DFT results

- Co$_4$NiPd$_3$Si$_4$ [I-42m, #121]: PET-OMat-S (machine-learned potential) formation energy from the elements -0.24 eV/atom
- Mg$_3$Sn$_3$S$_2$Se$_4$ [P-3m1, #164]: r2SCAN meta-GGA average volume per atom 22.9 Å^3/atom
- BaAl$_2$Ge$_2$O$_8$ [P-3, #147]: DD-RSH-CAM calculated band gap 8.58 eV
- Sc$_3$Pd$_2$Au [P4/mmm, #123]: DFT-LDA (remark: doubtful: it includes the strain energy of another functional's geometry) formation energy from the elements -0.88 eV/atom
- CdHg$_3$Se$_2$Te$_2$ [Cmm2, #35]: DFT-LDA (remark: without LO-TO splitting) highest phonon wavenumber at q = 0 (without LO–TO splitting) 198 1/cm
- MgB2SiO6 [R-3]: DFT (PBEsol) static ε$_r$ 8.2
- AuAlSSe [Pm, #6]: r²SCAN+D3(BJ) average volume per atom 23.2 Å^3/atom
- AlCu [Cm, #8]: r2SCAN meta-GGA lattice parameter a 9.349 Å, b-axis lattice constant 2.775 Å, cell length c 6.291 Å, density ρ 5.727 g/cm^3, average nearest-neighbor distance 2.538 Å, ∠(a, c) of the conventional cell 105.2 degrees; vs measured: AlCu (body-centered orthorhombic): density = 5.13 g/cm³
- ordered Sb$_2$Te$_{0.75}$S$_{2.25}$ [Pm, #6]: HSE06+D3(BJ) calculated band gap 1.06 eV
- ordered Hf$_{0.2}$Ti$_{0.8}$S$_2$ [C2/m, #12]: r²SCAN+rVV10 density ρ 3.833 g/cm^3, average nearest-neighbor distance 2.425 Å, lattice parameter a 21.31 Å, b-axis lattice constant 3.466 Å, cell length c 8.323 Å, ∠(a, c) of the conventional cell 103.3 degrees
- Cs$_5$H$_3$F$_2$ [C2/m, #12], (001)-plane biaxial strain: -1.2%: r2SCAN meta-GGA minimum optical phonon frequency ω$_{min}$ at the Γ point (imaginary modes negative) 36.41 1/cm, mean high-frequency relative permittivity 2.664, n$_∞$ (orientational average) 1.632
- WNi$_2$ [Immm, #71], with the lattice vectors of WPt$_2$: rev-vdW-DF2 density of states within about 0.2 eV of the Fermi energy 0.829 states/eV per atom, mean Fermi speed 3.364 10⁵ m/s
- Ru$_4$Ni$_2$AlIn$_5$ [I4/mmm, #139]: r2SCAN meta-GGA density ρ 10.01 g/cm^3, average nearest-neighbor distance 2.712 Å, lattice parameter a 4.488 Å, cell length c 18.48 Å, avg. NN distance at the Ru site (14 neighbors) 2.903 Å
- TaZrC$_2$ [P-6, #174]: WC density of states within about 0.4 eV of the Fermi energy 0.615 states/eV per atom
- hcp Ru [P6$_3$/mmc, #194], -1.5% strain applied along the [0001] axis: HSE06 hybrid DFT calculated band gap 0.00 eV; vs measured: unstrained Ru (hexagonal, P63/mmc): band gap = 0 eV (a metal, no gap)
- Al$_4$CO$_4$ [Cmc2$_1$, #36], +1% strain applied along the [010] axis: DFT (PBEsol) minimum optical phonon frequency ω$_{min}$ at the Γ point (imaginary modes negative) 149.2 1/cm, mean high-frequency relative permittivity 3.353, n$_∞$ (orientational average) 1.831; vs measured: unstrained Al4CO4 (orthorhombic): refractive index = 2.01 (at 589 nm, greatest principal value)